Calculations on an O atom (bonded to 1 Ga and 2 Zn; 3.82 Å from the defect) at interstitial H (charge -1; as a hydroxyl; nearest metals Ga at 2.3 Å, Zn at 2.4 Å, In at 2.6 Å, Zn at 2.9 Å and In at 3.0 Å) in low-density amorphous InGaZnO<sub>4</sub> (4.75 g/cm³) with DFT-r2SCAN (remark: not checked against measurements; a learned potential made the glass; metals trap two of the electrons, and in HSE06 such forms are almost never as stable as charge +1; without the cell's charged background, about 0.2 eV higher per unit of positive charge; with the core hole its sign may differ) yield an initial-state O 1s binding-energy shift (relative to its element's mean in the defect-free film) of -0.27 eV and an initial-state O 1s binding-energy shift (relative to the same atom without the defect) of 0.05 eV.